Simulation summary

Task: estimate the HSE06 result for an O vacancy in amorphous In-Ga-Zn oxide (In:Ga:Zn = 5:1:3) (168-atom sample no. 4, Fermi level at the conduction band minimum, against ½O2) (remark: a learned potential made the glass; not checked against measurements).
Answer: ΔEf of the most stable configuration among the sites, q = 0 2.59 eV

Task: estimate the HSE06 ΔSCF result for an O atom (bonded to 2 Al at 1.66 to 1.68 Å with an angle of 137°; 3.0 Å into the amorphous Al2O3 from the interface) in a stack of Al2O3 on In0.5Ga0.5As(110) (remark: atoms' shifts narrowly missed their lab check; one small model of the interface; the alloy is an ordered stand-in).
Answer: oxygen 1s binding energy minus its average over the interior of the amorphous Al2O3 layer -1.95 eV

Task: estimate the transition-state theory on r2SCAN+rVV10 result for Mo(CO)6 adsorbed on a full inhibitor layer of acetic acid (bound by AcOH + NH2* → C2H3O2* + NH3; 4.3 per nm²) on amorphous Si3N4 with 4.3 NH2 and 4.3 NH per 100 Å² of surface (lateral cell area: 1.16 nm²) (remark: not checked against measurements; one patch of a glass that a learned potential made; the slab has a lower form; with estimated vibrations).
Answer: Arrhenius Ea for molecular desorption at 250 °C 0.50 eV, base-10 logarithm of the Arrhenius A factor for non-dissociative desorption in s⁻¹ at 250 °C 16.4, log10(k_des/s⁻¹) for molecular desorption at 150 °C 10.4, log10(k_des/s⁻¹) for molecular desorption at 250 °C 11.6 and log10(k_des/s⁻¹) for molecular desorption at 350 °C 12.3

Q: What does optB88-vdW//r2SCAN+rVV10 give for bis(acetylacetonato)dicarbonylruthenium adsorbed on a full inhibitor layer of aniline (bound by aniline → C6H6N* + ½ H2; 1.9 per nm²), less one molecule per cell, on clean Ru(0001) surface (lateral cell area: 1.57 nm²) (remark: not checked against measurements)?
A: The E_ads of the molecule (negative = bound) is -2.62 eV.

Task: estimate the r2SCAN result for the Al–O complex, with Al substituting for Si and O sitting off-center in the Ni vacancy, in NiSi (Pnma) (MnP prototype, 96-site cell, pair distance d = 3.64 Å vs 4.09 Å between their ideal sites, no host neighbors in common, O 3-fold coordinated by Si).
Answer: relaxation volume difference ΔΩ_rel (pair minus sum of isolated defects) -0.1 Å3, greatest distance moved by a host atom 0.29 angstrom, Bader charge on Al 1.91 e, d_min(Al-Ni) 2.35 angstrom, off-center displacement of Al 0.08 angstrom and Bader charge on O -1.74 e

Task: estimate the rev-vdW-DF2 result for AlH3–N(CH3)3 bond cleavage in adsorbed AlH3(N(CH3)3), leaving AlH3* and N(CH3)3*, on the Al/Sc-terminated (111) surface of Al3Sc (remark: this method missed its lab check; it probably has a faster way to split).
Answer: intrinsic activation energy of the surface step, from the adsorbed reactant 0.65 eV and transition-state energy referenced to the vapor-phase reactant -0.85 eV

Task: estimate the r2SCAN with HSE06 band edges result for interstitial Al in HfSiO4 (I41/amd) (with the pure elements as reservoirs) (remark: a lower state may be missing; an unsure finite-size correction; not checked against measurements).
Answer: formation energy with the Fermi level at midgap 1.28 eV and lowest-formation-energy charge state at midgap 3 e

Task: estimate the rev-vdW-DF2 result for the reaction TaN* → Ta* + N* on N-terminated ε-TaN(10-11) (remark: this method missed its lab check; the barrier may be far too high, as the path may not begin at the reactant's lowest pose).
Answer: intrinsic activation energy of the surface step, from the adsorbed reactant 1.68 eV